First-principles data

* Mg2CuSn (P21/m): r2SCAN meta-GGA bare Drude plasma energy 5.47 eV, lowest principal unscreened plasma frequency 3.93 eV, lowest plasmon energy 12.89 eV, −ε1/ε2 at 633 nm 0.11, solar energy absorption of an opaque layer 32 %, luminous transmittance T_lum for a 10 nm thin film 16 %
* Ba3Ag3In (Cmcm): r2SCAN meta-GGA bare Drude plasma energy 2.30 eV, lowest principal unscreened plasma frequency 1.75 eV, lowest plasmon energy 7.95 eV, −ε1/ε2 at 633 nm 0.65, solar energy absorption of an opaque layer 39 %, luminous transmittance T_lum for a 10 nm thin film 38 %